rock-salt magnesium oxide, chlorine interstitial defect (Cl_i)
functional: DD-RSH-CAM
remark: the guest may have taken a host atom's site; this charge state isn't settled
nearest-neighbor Cl-Mg distance (charge state +3): 2.32 angstrom

Ge(100)-(2×1), with one F on each dimer atom, etch step (*Ge)GeF3 + H2O(g) → *GeH + GeF3(OH)(g) (H2O breaking the last Ge-Ge back bond; once the site has reacted with 2 F2), 1.28 nm² cell
functional: r²SCAN+rVV10
remark: not checked against measurements
E_ads of the reactant (negative if bound): -0.96 eV